Simulation summary

LuH₂Br, sheet / DFT-PBEsol / electron affinity χ 3.06 eV